We ran r2SCAN on BaCaAu2Ag2 (space group P-3m1) (at 2 GPa) (remark: without LO-TO splitting) and found that its highest optical phonon frequency at Γ is 186 cm^-1.